First-principles data

We ran PBEsol on the band of the antisymmetric C-H stretch of CH3 bonded to C (the higher in wavenumber of 2 such; one mode per cell) at the reacting site after the step O-MoCl4* + BEt3 → O-MoEtCl3* + BEt2Cl (earlier: MoCl5 binds at O-H and loses Cl as HCl) on α-cristobalite SiO2(101) with 4.9 single silanols per nm² (1.6 nm² cell) (remark: not checked against measurements; the product may have lower forms) and found that its infrared intensity per cell for polarization perpendicular to the surface is 0.3 km/mol.

When the band of the symmetric C-H stretch of CH3 bonded to Si (3 modes per cell) at the reacting site after the step N-H* + SiMe3(NMe2) → N-SiMe3* + HNMe2 on NH2/NH-terminated β-Si3N4(10-10) (4.5 NH2 nm⁻², 4.5 NH nm⁻²) (1.3 nm² cell) is calculated with HSE06-D3(BJ) (remark: not checked against measurements; the product may have lower forms), the infrared intensity per cell for polarization perpendicular to the surface is 4.7 km/mol.

When the band of the Mo-O stretch of O bonded to Hf and Mo (one mode per cell) at the reacting site after the step O-H* + O-MoO2Cl* → (O)2MoO2* + HCl (earlier: MoO2Cl2 binds at O-H and loses Cl as HCl) on hydroxylated m-HfO2(001) surface at a bridging OH coverage of 7.6 nm⁻² (1.1 nm² cell) is calculated with rev-vdW-DF2 (remark: not checked against measurements; the product may have lower forms), the infrared intensity per cell for polarization perpendicular to the surface is 23 km/mol.

We ran PBEsol on the band of the antisymmetric N-C stretch of CH2 bonded to C and N (mixed with the rock of CH3 bonded to C; rock of CH2 bonded to C and N; 6 modes per cell) at the reacting site after the step Si-H* + Hf(NEt2)4 → Si-Hf(NEt2)3* + HNEt2 on H-passivated Si(100)-2×1 surface made up of H–Si–Si–H dimers (1.2 nm² cell) (remark: not checked against measurements; the product may have lower forms; rough, from few k-points) and found that its sum of the two in-plane components of the infrared intensity per cell is 200 km/mol.

We ran r2SCAN+rVV10 on the band of the O-H stretch of hydrogen-bonded OH bonded to Si (one mode per cell) at the reacting site after the step O-Si(SiCl3)Cl2* + H2O → O-Si(SiCl3)Cl(OH)* + HCl (earlier: Si2Cl6 binds at O-H and loses Cl as HCl; SiCl3 = trichlorosilyl) on amorphous InGaZnO4 slab bearing 6.9 OH per square nanometer of surface (1.2 nm² cell) (remark: not checked against measurements; one small patch, and a learned potential made the glass; the product may have lower forms) and found that its infrared intensity per cell for polarization perpendicular to the surface is 190 km/mol.

When the band of the rock of CH3 bonded to Al and Ru (the higher in wavenumber of 2 such; one mode per cell) at the reacting site after the step AlMe3 → AlMe2* + Me* on Ru(0001), with a quarter layer of O in hcp hollows (2×2) (1.0 nm² cell) is calculated with rev-vdW-DF2 (remark: not checked against measurements; the product may have lower forms), the infrared intensity per cell for polarization perpendicular to the surface is 0.1 km/mol.

We ran PBEsol on the band of the C-H stretch of CH bonded to two C and Co (the lower in wavenumber of 2 such; 2 modes per cell) at the reacting site after the step CoCp(CO)2 → Co(C5H5)(CO)* + CO* on uncovered (110) face of molybdenum (1.1 nm² cell) (remark: not checked against measurements; the product may have lower forms) and found that its infrared intensity per cell for polarization perpendicular to the surface is 0.0 km/mol.

We ran PBEsol on the band of the Al-O stretch of OH bonded to two Al (mixed with the symmetric Mo-F stretch of F bonded to Mo; 3 modes per cell) at the reacting site after the step O-H* + MoF6 → O-MoF5* + HF on hydroxylated α-Al2O3(0001) (15.3 bridging OH/nm²) (1.4 nm² cell) (remark: not checked against measurements; the product may have lower forms; less sure, as it couples to atoms that were held; rough, from few k-points) and found that its sum of the two in-plane components of the infrared intensity per cell is 450 km/mol.